Simulation summary

BiHgN in C2/m | r²SCAN+rVV10 | average Bader charge of Bi 0.15 e | average Bader charge of Hg -0.11 e | average Bader charge of N -0.05 e
Pb2WF8 in P-1, triclinic | r²SCAN+U+rVV10 | average Bader charge of Pb 1.63 e | average Bader charge of W 2.75 e | average Bader charge of F -0.75 e
cupric selenite in C2/m, monoclinic | r²SCAN+U+rVV10 | average Bader charge of Cu 1.27 e | average Bader charge of Se 2.08 e | average Bader charge of O -1.12 e
K3(HF)2(HSO4)(SO4) in C2, monoclinic | r²SCAN | average Bader charge of K 0.90 e | average Bader charge of H 0.71 e | average Bader charge of S 4.05 e | average Bader charge of O -1.42 e | average Bader charge of F -0.80 e
TiCuSn4 in P4/mcc, tetragonal | r²SCAN | average Bader charge of Ti 0.93 e | average Bader charge of Cu -0.18 e | average Bader charge of Sn -0.19 e
Cs2CeW3O12 in R-3m, rhombohedral | r²SCAN | average Bader charge of Cs 0.92 e | average Bader charge of Ce 2.44 e | average Bader charge of W 3.19 e | average Bader charge of O -1.16 e
Ba6RhAu3 in P2_1/c, monoclinic | r²SCAN | average Bader charge of Ba 1.05 e | average Bader charge of Rh -1.83 e | average Bader charge of Au -1.49 e
Cu3Ru4O12 in Im-3, cubic | r²SCAN+U | average Bader charge of Cu 1.23 e | average Bader charge of Ru 2.01 e | average Bader charge of O -0.98 e
Li3Sc3TiTe8 in R-3m | r²SCAN+rVV10 | average Bader charge of Li 0.90 e | average Bader charge of Sc 1.69 e | average Bader charge of Ti 1.58 e | average Bader charge of Te -1.17 e
Y10PtAl3 in P6_3/mmc, hexagonal | r²SCAN | average Bader charge of Y 1.03 e | average Bader charge of Pt -3.15 e | average Bader charge of Al -2.11 e
CaYNi10 in Pmmm, orthorhombic | r²SCAN | average Bader charge of Ca 1.35 e | average Bader charge of Y 1.74 e | average Bader charge of Ni -0.31 e
NH4VO2(HPO4) in Pca21 | r²SCAN+rVV10 | average Bader charge of N -1.18 e | average Bader charge of H 0.54 e | average Bader charge of V 2.32 e | average Bader charge of P 3.88 e | average Bader charge of O -1.29 e
NdIr5 in P6/mmm, hexagonal | r²SCAN | average Bader charge of Nd 1.75 e | average Bader charge of Ir -0.35 e
PtZn2Ga in C2/m | r²SCAN | average Bader charge of Pt -1.20 e | average Bader charge of Zn 0.41 e | average Bader charge of Ga 0.38 e
Li3Co3(PO4)4 in P1 | r²SCAN+U | average Bader charge of Li 0.91 e | average Bader charge of Co 1.78 e | average Bader charge of P 3.88 e | average Bader charge of O -1.47 e
RhGeTe in P2_1, monoclinic | r²SCAN | average Bader charge of Rh -0.40 e | average Bader charge of Ge 0.37 e | average Bader charge of Te 0.03 e
V3O5F in Pm, monoclinic | r²SCAN+U | average Bader charge of V 2.16 e | average Bader charge of O -1.14 e | average Bader charge of F -0.77 e
LiBC2O4F2·2H2O in P2_1/c, monoclinic | r²SCAN+rVV10 | average Bader charge of Li 0.91 e | average Bader charge of H 0.63 e | average Bader charge of B 2.47 e | average Bader charge of C 1.75 e | average Bader charge of O -1.28 e | average Bader charge of F -0.85 e
BiMgIrO6 in P-31c | r²SCAN | average Bader charge of Bi 2.38 e | average Bader charge of Mg 1.78 e | average Bader charge of Ir 2.19 e | average Bader charge of O -1.06 e
V3GaN in Pm-3m, cubic | r²SCAN | average Bader charge of V 0.98 e | average Bader charge of Ga -1.04 e | average Bader charge of N -1.90 e
LiLa2Pt4Si3 in P-4m2 | r²SCAN | average Bader charge of Li 0.84 e | average Bader charge of La 1.64 e | average Bader charge of Pt -1.51 e | average Bader charge of Si 0.63 e
Ni2CuB2 in P4/mbm, tetragonal | r²SCAN | average Bader charge of Ni 0.17 e | average Bader charge of Cu 0.19 e | average Bader charge of B -0.26 e
Mn2FePt5 in Cmmm | r²SCAN | average Bader charge of Mn 1.07 e | average Bader charge of Fe 0.86 e | average Bader charge of Pt -0.60 e
SrY2Ga2 in P4/mbm | r²SCAN | average Bader charge of Sr 1.02 e | average Bader charge of Y 1.36 e | average Bader charge of Ga -1.87 e
dizirconium carbide in R-3m, rhombohedral | r²SCAN | average Bader charge of Zr 1.16 e | average Bader charge of C -2.31 e
Y6Al2Bi in Immm | r²SCAN | average Bader charge of Y 1.04 e | average Bader charge of Al -2.11 e | average Bader charge of Bi -2.04 e
Ta3Mn2Fe in P4/mmm, tetragonal | r²SCAN | average Bader charge of Ta 0.77 e | average Bader charge of Mn -0.73 e | average Bader charge of Fe -0.86 e
gamma-CoV2O6 in P-1 | r²SCAN+U | average Bader charge of Co 1.52 e | average Bader charge of V 2.32 e | average Bader charge of O -1.03 e
Sc6NiP2 in P-62m, hexagonal | r²SCAN | average Bader charge of Sc 1.27 e | average Bader charge of Ni -3.13 e | average Bader charge of P -2.26 e
MgScS2 in R-3m, rhombohedral | r²SCAN | average Bader charge of Mg 1.71 e | average Bader charge of Sc 1.63 e | average Bader charge of S -1.67 e
La3Ag2Al in P4/mmm, tetragonal | r²SCAN | average Bader charge of La 1.23 e | average Bader charge of Ag -1.24 e | average Bader charge of Al -1.19 e
Y5Cu2Ga in I4/mcm, tetragonal | r²SCAN | average Bader charge of Y 1.29 e | average Bader charge of Cu -1.94 e | average Bader charge of Ga -2.45 e